Computed values

DFT (PBEsol) run on trigonal MgSi5 in No. 157 finished: ρ_calc = 2.31 g/cc, total density of states (TDOS) at EF = 0.05 per eV per atom
r2SCAN+rVV10 run on monoclinic Sc2MgGeP4 in No. 10 finished: ρ_calc = 3.23 g/cc, ΔE vs. competing phases = 54 meV/atom, cohesive energy Ec = 4.56 eV per atom, total density of states (TDOS) at EF = 0.06 per eV per atom
r2SCAN+U run on orthorhombic LaCu2O3 in No. 65 finished: ρ_calc = 6.48 g/cc, ΔE vs. competing phases = 167 meV/atom, total density of states (TDOS) at EF = 0.13 per eV per atom
r2SCAN+U+rVV10 run on Ni14O13F2 in Immm finished: ρ_calc = 6.52 g/cc, ΔE vs. competing phases = 28 meV/atom